Calculated properties

At the optB86b-vdW level, a sheet of Bi2Sb2SeTe5 [Cm] (2 layers) (remark: doubtful) shows an electron affinity of 4.62 eV.
As measured, SnS2 (P-3m1) has an electron affinity of 4.16 eV (single crystal, 300 K, slight surface contamination, possible band bending, XPS and IPES). At the PBE+D3(BJ) level, a sheet of 4H-SnS2 (N = 2 layers) shows an electron affinity of 5.26 eV.
According to LAK, the (100) surface of AgCuO [P4322] (13.2 Å film) has an electron affinity of 5.36 eV.
At the DFT-PBE level, the (11-20) surface of InGaPAs [P3m1] (6.2 Å film) shows an electron affinity of 4.31 eV.
At the DFT-r2SCAN level, the (11-20) surface of InGaAs2 [P3m1] (6.2 Å film) shows an electron affinity of 4.35 eV.
According to DFT-PBEsol, the (11-20) face of ordered Mg0.5Zn0.5O [P3m1] (film thickness 4.9 Å) has an electron affinity of 3.45 eV.
Experiment gives BN (cubic, F-43m) an electron affinity of -0.3 eV. According to DFT-PBEsol, the (110) surface of BN [F-43m] (6.4 Å film) has an electron affinity of 4.43 eV.
At the RPBE level, the (001) face of Ba1 S2 [Cmcm] (film thickness 9.0 Å) shows an electron affinity of 2.83 eV.
According to DFT-PBE, a sheet of Cl1 Ge2 N1 [Pmn2_1] (1L) has an electron affinity of 4.30 eV.
According to DFT-r2SCAN, the (11-20) face of ordered In0.5Al0.5N [R3m] (film thickness 5.0 Å) has an electron affinity of 4.25 eV.
According to PBE+D3(BJ), a sheet of Pt2 Se6 V1 [C2/m] (N = 2 layers) has an electron affinity of 4.78 eV.
At the DFT (LDA) level, the (11-20) face of Al1 B1 N2 [P3m1] (film thickness 8.6 Å) shows an electron affinity of 2.54 eV.
At the PBE+D3(BJ) level, the (11-20) surface of GaAlAsSb [P3m1] (6.3 Å film) shows an electron affinity of 4.33 eV.
At the HSE06@PBE level, the (100) face of TlSe-type TlInS2 [I4/mcm] (film thickness 11.6 Å) shows an electron affinity of 4.72 eV.
According to HSE06@PBE, the (10-10) face of Br3 Cd1 Cs1 [P6_3/mmc] (film thickness 20.5 Å) has an electron affinity of 2.58 eV.
At the DFT (LDA) level, the (010) surface of Cd2Hg3ZnTe6 [Cm] (6.7 Å film) shows an electron affinity of 4.04 eV.